First-principles data

crystal	space group	system	method	E_vac − EF [eV]
ScZrTi₂P₂	I4mm	(100) surface, thickness t = 7.3 Å	DFT (PBEsol)	3.7